Calculated properties

Q: What does r2SCAN give for Ta3AsSe3 [P63/m]?
A: The Ta 5d orbital occupancy per atom is 4.1, the mean energy of the filled tantalum 5d states measured from the Fermi level is -3.07 eV, the As 4s orbital occupancy per atom is 1.5, the mean energy of the filled arsenic 4s states measured from the Fermi level is -12.21 eV, the As 4p orbital occupancy per atom is 3.7 and the mean energy of the filled arsenic 4p states measured from the Fermi level is -4.23 eV.

Task: estimate the r²SCAN+U result for YUCl6 (yttrium uranium chloride) [R-3, #148].
Answer: computed bandgap 2.30 eV

Task: estimate the r²SCAN+rVV10 result for MgCs2I2Br2 [I4/mmm, #139].
Answer: DOS effective mass m_d* of the conduction band 0.70 mₑ, effective density of states for electrons at T = 300 K 1.5e+19 per cm³, splitting between the lowest and second-lowest conduction bands 0.61 eV, effective mass of holes 0.97 mₑ, hole density-of-states effective mass 2.1 mₑ and effective density of states in the valence band at 300 K 7.6e+19 per cm³

Task: estimate the r²SCAN+U result for RhCuAsO6 [Cc, #9].
Answer: computed direct band gap 0.27 eV

Task: estimate the r²SCAN+rVV10 result for TlGdI4 (thallium gadolinium iodide) [P-1, #2].
Answer: V/N 39.4 Å³/atom

Q: What does r2SCAN give for Sr2Cu3Ga2 [C2/m]?
A: The imaginary part of the interband dielectric function at 3 eV is 7.9 and the imaginary part of the interband dielectric function at 5 eV is 4.8.

Task: estimate the r²SCAN+rVV10 result for As2Se3 [C2/m].
Answer: single-crystal elastic constant C11 38.2 GPa, single-crystal elastic constant C12 9.9 GPa, single-crystal elastic constant C13 10.1 GPa, single-crystal elastic constant C22 112 GPa, single-crystal elastic constant C23 25.9 GPa and single-crystal elastic constant C33 46.9 GPa

Q: What does r2SCAN give for Mo3PtGaN (molybdenum platinum gallium nitride) [P2_13, #198]?
A: The average Bader charge of Mo is 0.88 e, the average Bader charge of Pt is -1.38 e, the average Bader charge of Ga is 0.26 e and the average Bader charge of N is -1.50 e.

Q: What does r2SCAN give for perovskite potassium magnesium hydride?
A: The r²SCAN energy gap without spin-orbit interaction is 3.20 eV.

Task: estimate the r2SCAN result for LaNbO4 (lanthanum niobate) [Cmc2_1, #36].
Answer: average atomic basin volume of lanthanum from Bader analysis 18.4 Å³, average atomic basin volume of niobium from Bader analysis 9.0 Å³ and average atomic basin volume of oxygen from Bader analysis 13.7 Å³

Task: estimate the r2SCAN result for intermetallic YAu2In4 [P2_1/m, #11].
Answer: In 5p orbital occupancy per atom 2.2 and mean energy of the filled indium 5p states measured from the Fermi level -3.55 eV

Q: What does r²SCAN+rVV10 give for CsCeHgBr6 (cesium cerium mercury bromide) [P312, #149]?
A: The electron mass m* in the basal (ab) plane is 1.0 mₑ and the electron effective mass along c is 1.2 mₑ.

Task: estimate the r²SCAN+U result for RbLiNpCl6 [P-31c].
Answer: formation energy per atom -2.16 eV atom⁻¹

Task: estimate the r2SCAN result for AuIn3Ga3Ge2 (gold indium gallium germanide) [P-62m, #189].
Answer: width of the energy range where the principal components of Re ε differ in sign 0.00 eV and average interband dielectric loss factor ε″ over the 800–2500 nm band 94

Task: estimate the r²SCAN+rVV10 result for K2PtCl6-type thallium zirconium chloride.
Answer: formation energy per atom -1.82 eV atom⁻¹

Q: What does r2SCAN give for Cs2YbFe(CN)6 [Fm-3m]?
A: The V/N is 19.8 Å³/atom.

Q: What does r2SCAN give for Sc2MgNbC (scandium magnesium niobium carbide) [P4/mmm, #123]?
A: The nearest-neighbour bond length d(Nb–C) is 2.20 Å, the nearest-neighbour bond length d(Sc–C) is 2.27 Å and the nearest-neighbour bond length d(Sc–Mg) is 3.16 Å.

Q: What does r2SCAN give for LaAuAs2 (lanthanum gold arsenide) [Pnma, #62]?
A: The partial DOS of La 5d states at E_F per eV and La atom is 0.083, the partial DOS of La 4f states at E_F per eV and La atom is 0.040, the partial DOS of Au 5d states at E_F per eV and Au atom is 0.041, the partial DOS of As 4s states at E_F per eV and As atom is 0.012 and the partial DOS of As 4p states at E_F per eV and As atom is 0.15.

Q: What does r²SCAN+rVV10 give for La2MgS4 (lanthanum magnesium sulfide) [Pnma, #62]?
A: The electron effective mass m* is 1.20 mₑ.

Task: estimate the r2SCAN result for Mg2Au2Al3 [C2/m].
Answer: Drude plasma frequency 6.01 eV, Fermi velocity v_F (rms) 9.27 ×10⁵ m/s, electrical resistivity times electron MFP 13.9 ×10⁻¹⁶ Ω m², min. plasma freq. 5.08 eV, Drude plasma energy (maximum over directions) 6.46 eV and resistivity–mean free path product along the best axis 12.4 ×10⁻¹⁶ Ω m²

Q: What does r2SCAN give for intermetallic TaRu [Pmma, #51]?
A: The computed bandgap is 0.00 eV.

Task: estimate the r2SCAN result for intermetallic Ni12ZnIn3 [P4/mmm, #123].
Answer: partial DOS of Ni 3d states at E_F per eV and Ni atom 0.68, partial DOS of Zn 3d states at E_F per eV and Zn atom 0.019, partial DOS of In 5s states at E_F per eV and In atom 0.11 and partial DOS of In 5p states at E_F per eV and In atom 0.15

Q: What does r²SCAN+U give for K2MnVF6 (potassium manganese vanadium fluoride) [Fm-3m, #225]?
A: The bulk modulus B is 74 GPa.

Task: estimate the r²SCAN+rVV10 result for C4H12AgCsN2O8S4 [C2/c, #15].
Answer: hole density-of-states effective mass 12 mₑ, effective density of states in the valence band at 300 K 1.1e+21 per cm³ and E(VB) − E(VB−1) 0.00 eV

Task: estimate the r2SCAN result for NpCu5Al7 [Imm2].
Answer: worst-axis resistivity scaling figure of merit ρ_0 × λ 28.5 ×10⁻¹⁶ Ω m²

Q: What does r2SCAN give for intermetallic Ni6InBi [P4/mmm, #123]?
A: The magnitude of the Bi quadrupole coupling constant is 47.5 MHz and the highest nuclear quadrupole resonance frequency of bismuth is 7.92 MHz.

Task: estimate the r²SCAN+rVV10 result for BiSbO3 [R-3, #148].
Answer: DOS effective mass m_d* of the conduction band 1.9 mₑ, effective density of states for electrons at T = 300 K 6.8e+19 per cm³, splitting between the lowest and second-lowest conduction bands 0.25 eV, effective mass of holes 1.3 mₑ, hole density-of-states effective mass 1.3 mₑ and effective density of states in the valence band at 300 K 3.9e+19 per cm³

Q: What does r2SCAN give for intermetallic Sr2AgAu2 [Immm, #71]?
A: The V/N is 26.6 Å³/atom.

Task: estimate the r2SCAN result for YMoN3 (yttrium molybdenum nitride) [Pmc2_1, #26].
Answer: nearest-neighbour bond length d(Mo–N) 1.78 Å and nearest-neighbour bond length d(Y–N) 2.31 Å

Q: What does r²SCAN+rVV10 give for PtS2Cl8 [P2_1/c, #14]?
A: The E(VB) − E(VB−1) is 0.00 eV.

Q: What does r2SCAN give for Na3PS4 [I-43m]?
A: The average Bader charge of Na is 0.87 e, the average Bader charge of P is 1.46 e and the average Bader charge of S is -1.02 e.

Task: estimate the r2SCAN result for ZrSiP2 [Pm, #6].
Answer: rigidity modulus 87.4 GPa, Young's modulus E 211 GPa, Poisson's ratio 0.21, density 4.43 g/cm³, bulk modulus B 118 GPa and Ranganathan–Ostoja-Starzewski anisotropy index 0.19